First-principles data

Compound	Symmetry	Case	Theory	Remark	Net moment [μB per atom]
MoMnP2Br2	P-6m2	on the lattice of MoReP2Br2	PBE+D3(BJ)	-	0.01
V4SSe7	P3m1	on the lattice of Nb4SSe7	PBE+D3(BJ)	-	0.29
La2FeAlO6	P4/mmm	-	r2SCAN+rVV10	-	0.23
SrMn2As2	P-3m1	-	PBEsol	not the ground state	0.92